First-principles data

WC-type tantalum(III) nitride, r²SCAN geometry by r²SCAN + Boltzmann transport with a constant mean free path (remark: this method missed its lab check; its Fermi surface is small, so slight doping could change this greatly) → apparent carrier density from the size of the mean Hall coefficient at 295 K 0.0505 ×10²² cm⁻³, Hall mobility at 295 K per nm of mean free path 5.15 cm²/(V s)
hcp Ru (P63/mmc), r2SCAN structure by r²SCAN + spin-orbit coupling + Boltzmann transport with a constant mean free path (remark: the same calculation in r2SCAN missed its lab check) → apparent carrier density from the size of the mean Hall coefficient at 295 K 24.8 ×10²² cm⁻³, Hall mobility at 295 K per nm of mean free path 0.543 cm²/(V s)
Zn₇Ta₆ (R3̄m), r²SCAN geometry by r²SCAN + Boltzmann transport with a constant mean free path (remark: this method missed its lab check) → apparent carrier density from the size of the mean Hall coefficient at 295 K 0.622 ×10²² cm⁻³, Hall mobility at 295 K per nm of mean free path 3.33 cm²/(V s)
L21 CuNi₂Sb, r²SCAN geometry by PBEsol + Boltzmann transport with a constant mean free path (remark: the same calculation in r2SCAN missed its lab check; the lattice has imaginary phonons at 295 K in one or more functionals) → apparent carrier density from the size of the mean Hall coefficient at 295 K 11.4 ×10²² cm⁻³, Hall mobility at 295 K per nm of mean free path 0.718 cm²/(V s)
NiAs-type scandium monotelluride (P6₃/mmc), r²SCAN geometry by r²SCAN + Boltzmann transport with a constant mean free path (remark: this method missed its lab check; without dispersion, so weakly bound layers or chains may lie too far apart; so anisotropic that a polycrystal's value can lie far from the mean) → apparent carrier density from the size of the mean Hall coefficient at 295 K 3.33 ×10²² cm⁻³, Hall mobility at 295 K per nm of mean free path 0.943 cm²/(V s)
α-gold monoselenide (C2/m), r2SCAN-relaxed structure, b < c < a by r²SCAN + spin-orbit coupling + Boltzmann transport with a constant mean free path (remark: the same calculation in r2SCAN missed its lab check; without dispersion, so weakly bound layers or chains may lie too far apart; so anisotropic that a polycrystal's value can lie far from the mean; numerically unsure, as it hardly conducts in one direction) → apparent carrier density from the size of the mean Hall coefficient at 295 K 0.475 ×10²² cm⁻³
rhodium monosilicide (RhSi) (P2₁/c), structure optimized with r2SCAN, axes chosen so that c > b > a by r²SCAN + Boltzmann transport with a constant mean free path (remark: this method missed its lab check; the bands' parts of the mean Hall coefficient nearly cancel, so unequal scattering could change even its sign) → apparent carrier density from the size of the mean Hall coefficient at 295 K 0.679 ×10²² cm⁻³, Hall mobility at 295 K per nm of mean free path 0.941 cm²/(V s)
MnP-type zirconium monotelluride, r2SCAN-relaxed structure, b < c < a by LAK + Boltzmann transport with a constant mean free path (remark: the same calculation in r2SCAN missed its lab check) → apparent carrier density from the size of the mean Hall coefficient at 295 K 0.538 ×10²² cm⁻³, Hall mobility at 295 K per nm of mean free path 2.71 cm²/(V s)
CuZrSi₂ (P4/nmm), r²SCAN geometry by LAK + Boltzmann transport with a constant mean free path (remark: the same calculation in r2SCAN missed its lab check) → apparent carrier density from the size of the mean Hall coefficient at 295 K 1.25 ×10²² cm⁻³, Hall mobility at 295 K per nm of mean free path 3.25 cm²/(V s)
Rh₃YB₂ (P6/mmm), r²SCAN geometry by r²SCAN + spin-orbit coupling + Boltzmann transport with a constant mean free path (remark: the same calculation in r2SCAN missed its lab check; so anisotropic that a polycrystal's value can lie far from the mean) → apparent carrier density from the size of the mean Hall coefficient at 295 K 7.15 ×10²² cm⁻³, Hall mobility at 295 K per nm of mean free path 0.696 cm²/(V s)
Pd₃Sr₂P₃ (Immm), structure optimized with r2SCAN, axes chosen so that c > b > a by r²SCAN + Boltzmann transport with a constant mean free path (remark: this method missed its lab check; so anisotropic that a polycrystal's value can lie far from the mean) → apparent carrier density from the size of the mean Hall coefficient at 295 K 1.09 ×10²² cm⁻³, Hall mobility at 295 K per nm of mean free path 2.08 cm²/(V s)
beta-brass (CuZn) (Pm-3m), r2SCAN structure by PBEsol + Boltzmann transport with a constant mean free path (remark: the same calculation in r2SCAN missed its lab check) → apparent carrier density from the size of the mean Hall coefficient at 295 K 14.4 ×10²² cm⁻³, Hall mobility at 295 K per nm of mean free path 0.610 cm²/(V s)